DFT results

With DFT (r2SCAN), we obtain for Hf₃Co₂Cu [#123] an E_f of -0.30 eV atom⁻¹.